{"formula": "Al at the Σ11 (113)[1-10] symmetric tilt grain boundary in fcc Ir", "case": "substituting on the most open Ir site, one solute atom per 0.86 nm²", "xc": "r2SCAN", "remark": "this method missed its lab check", "segregation energy relative to a substitutional site in bulk Ir (negative = favorable segregation) [eV]": 0.01}
{"formula": "gaseous LiBr", "case": "name: lithium bromide", "xc": "ωB97M-V without VV10//ωB97X-D3(BJ)", "remark": "not checked against measurements", "electronic contribution to the mean static polarizability [Å³]": 5.43}
{"formula": "hexagonal BaAg₅ intermetallic", "sg": "#191", "case": "(11-20) top surface, current along [0001], single crystal with fully diffuse surfaces", "xc": "r²SCAN + a Boltzmann size-effect model", "remark": "not checked against measurements; its bulk resistivity comes from a calculation that missed its lab check", "film resistivity ρ at t = 5 nm, T = 295 K [uOhm cm]": 18.7, "film resistivity ρ at t = 10 nm, T = 295 K [uOhm cm]": 15.4, "film resistivity ρ at t = 20 nm, T = 295 K [uOhm cm]": 13.9}
{"formula": "Pbcn Hf₀.₅Zr₀.₅O₂ (111) slab in vacuum (4 cation layers)", "case": "indexed on a 4.9 × 5.7 × 5.2 Å cell, Hf and Zr in alternate planes, bare", "xc": "r²SCAN+rVV10", "remark": "not checked against measurements; it may have no barrier to the lower form; only metastable", "specific surface energy (mean of both faces) [J/m2]": 1.61, "energy with respect to the bulk monoclinic (P21/c) phase [meV per cation]": 740.7, "E − E_min (E_min: lowest energy found for this film) [meV per cation]": 84, "magnitude of the vacuum-level step across the film [eV]": 0.12}
{"formula": "monoclinic (P21/c) HfO₂ with Gd on 12.5% and Ge on 6.25% of cation sites and compensating vacancies on 3.12% of O sites", "case": "stress-free, one quasi-random Hf26Gd4Ge2O62 cell", "xc": "HSE06", "remark": "not checked against measurements; a more distorted form of the stress-free monoclinic phase is lower", "pseudocubic short-axis length [Å]": 5.137, "median of the three pseudocubic lattice parameters [Å]": 5.190, "longest cell edge in the pseudocubic setting [Å]": 5.365}
{"formula": "adsorbate-free Mo(110)", "case": "Si atom (in C3H9Si; bonded to 3 C, and to 3 Mo of the surface) of reacted SiMe3Cl (split into C3H9Si (on Mo) and Cl (on Mo)), coverage 0.89 per nm²", "xc": "r²SCAN ΔSCF on r²SCAN+rVV10 geometries", "remark": "not checked against measurements; other products may be lower", "ΔBE(Si 2p3/2) vs. Si bonded to 3 C and Cl in Me3SiCl(g) after adding Φ of the adsorbate-free surface [eV]": -2.47, "initial-state part of the Si 2p3/2 shift (relative to Si bonded to 3 C and Cl in gaseous SiMe3Cl, after adding the adsorbate-free surface's work function) [eV]": 0.34, "final-state (screening) part of the Si 2p3/2 shift (relative to Si bonded to 3 C and Cl in gaseous SiMe3Cl, after adding the adsorbate-free surface's work function) [eV]": -2.81}
{"formula": "h-boron nitride", "case": "Re-on-B substitution (Re_B), with the pure elements as reservoirs", "xc": "HSE06", "remark": "a hybrid suits this metal reservoir poorly; not checked against measurements", "defect formation enthalpy with the Fermi energy at midgap [eV]": 8.30, "most stable charge state with the Fermi level at midgap [e]": 0.00, "ΔEf(q = +2) with the Fermi energy at the VBM [eV]": 4.95, "ΔEf(q = +1) with the Fermi energy at the VBM [eV]": 6.03, "ΔEf(q = 0) with the Fermi energy at the VBM [eV]": 8.30, "ΔEf(q = -1) with the Fermi energy at the VBM [eV]": 12.26}
{"formula": "the reaction Cu(dmap)2* → Cu(CH3N(CH3)CH2C(CH3)O)(dmap)* + H* on Al-terminated θ-CuAl2(001) precovered with 5.5 CH3 per nm²", "case": "1.83 nm² cell, dmap: 1-dimethylamino-2-propoxide", "xc": "RPBE//rev-vdW-DF2", "remark": "the surface itself rearranges; the layer rearranges into a higher form than its reference, and a lower one may exist; it binds differently on the clean surface", "ΔETS relative to the clean surface (gas-phase reference for both) [eV]": 2.80}